DFT results

Nb₃Ti₂N₅ (#12); PBEsol; atomic volume 10.0 Å^3/atom
Sn₂SrSe₃ (#164); PBE0-1/3; calculated largest spacing between adjacent energy levels near the Fermi level 1.600 eV; calculated energy of the lowest unoccupied state relative to the highest occupied state 1.600 eV